Calculated properties

When Si3Ge in the P-4m2 structure with 2.08% substitution of Si by Ga (7.5×10²⁰ cm⁻³) (ordered alloy, periodic array of neutral dopants, site beside 2 Si and 2 Ge, at the undoped r2SCAN lattice, a competing form, moved to the site beside 4 Si, site symmetry -42m) is calculated with r²SCAN (remark: not checked against measurements), the energy relative to the preferred form with site symmetry mm2 is 0.12 eV, the interatomic distance from Ga averaged over its first nearest neighbors (1NN) is 2.385 angstrom and the Ga displacement from the substitutional site is 0.00 angstrom.